Calculated properties

compound & symmetry & case & functional & remark & result \\
\hline
BaCu2Al & P63/mmc & - & r²SCAN & - & density of states within about 0.2 eV of the Fermi level 0.511 states/eV per atom \\
Ti₂LaBa₂O₇ & I4/mmm & - & LDA & - & density of states within about 0.4 eV of the Fermi level 0.299 states/eV per atom \\
Fe₂BaB₂O₇ & R32 & - & MGGAC & not the ground state & largest spin moment on one atom 4.165 μB \\
Sc6As2PSb3 & C2/m & - & r²SCAN & - & density of states within about 0.4 eV of the Fermi level 0.182 states/eV per atom; highest zone-centre vibration of the computed cell 280.2 cm⁻¹; energy of mixing from Sc2AsSb and Sc2PSb in the R-3m structure 1.688 meV/atom \\
Co₂NiGe₂ & P6̄m2 & Pd_Ni center, 1/6 substitution & GGA-PBEsol & not the ground state & substitution energy 0.91 eV \\
SnGe9 & I-4m2 & Al substituting for Sn, 1 in 5 & r2SCAN+SOC & - & density of states within about 0.4 eV of the Fermi level 0.099 states/eV per atom \\
Y3C2 & - & (11-20) film, about 7 Å thick & GGA-PBEsol & - & lattice constant a 6.209 Å; lattice constant b 9.506 Å; mean distance to the nearest neighbour 2.271 Å; height between the outermost atoms 5.394 Å \\
(110)-oriented Ga₃PdIr₂ surface & P4/mmm & 10.3 Å thin film & HISS & - & work function 5.14 eV \\